Computed values

crystal; system; method; remark; result
hydroxylated α-Al2O3(0001), with 15.3 bridging OH per nm²; "band of the Hf-O stretch of O bonded to two Al and Hf (mixed with the skeletal bend at Al bonded to six O; Al-O stretch of O bonded to two Al and Hf; one mode per cell) at the reacting site after the step O-H* + HfI4 → O-HfI3* + HI, 1.4 nm² cell"; rev-vdW-DF2; "not checked against measurements; the product may have lower forms"; infrared band strength per cell for out-of-plane polarisation 120 km/mol
Ge(100)-(2×1), with one H on each dimer atom; band of the antisymmetric deformation of CH3 bonded to N (4 modes per cell) at the reacting site after the step Ge-H* + SiMe3(NMe2) → Ge-NMe2* + SiHMe3, 1.3 nm² cell; PBEsol; "not checked against measurements; the product may have lower forms; rough, from few k-points"; IR intensity per cell summed over both in-plane directions 85 km/mol
Si(001)-2×1 surface without adsorbates; band of the Ge-Si stretch of SiH2 bonded to C and Ge (one mode per cell) at the reacting site after the step SiH3CH3(g) → SiH2CH3* + H* (at neighbouring atoms of two dimers in one row (bare Si and bare Ge)), 2.4 nm² surface cell; r²SCAN+rVV10; "not checked against measurements; this method's intensities are noisy on Si and Ge, and weak ones by twofold or more; the product may have lower forms"; infrared band strength per cell for out-of-plane polarisation 0.2 km/mol
amorphous SiO2 with 4.1 OH per nm²; band of the symmetric C-H stretch of CH3 bonded to N (2 modes per cell) at the reacting site after the step O-H* + O-Hf(NEtMe)3* → (O)2Hf(NEtMe)2* + HNEtMe (earlier: Hf(NEtMe)4 binds at O-H and loses NEtMe as HNEtMe), 1.5 nm² cell; PBEsol; "not checked against measurements; one small patch, and a learned potential made the glass; the product may have lower forms"; infrared band strength per cell for out-of-plane polarisation 6.4 km/mol